compound	case	functional	remark	result
(100) surface of HfF₄	reaction Hf(dmae)2* + F* + Hdmae(g) → Hf(dmae)3* + HF(g) (dmae = 2-dimethylaminoethoxide) at a top Hf atom (originally bonded to 6 F), in-plane supercell area: 1.52 nm2	HSE06-D3(BJ)//r²SCAN+rVV10	not checked against measurements; a state may be metastable	reaction energy of ligand uptake 0.17 eV
diamond (carbon)	substitutional Mo dopant (Mo(C)), charge -1, spin 1/2, about D2d symmetry, nucleus: Mo with 12 C at 1.86 to 2.59 Å, part of the defect and with the most spin	HSE06	transition-metal guests' couplings missed their lab check; the orbital term is left out, and may be large	isotropic ⁹⁵Mo hyperfine coupling a 47.0 MHz; molybdenum-95 axial hyperfine coupling b (A∥ = a + 2b) -23.4 MHz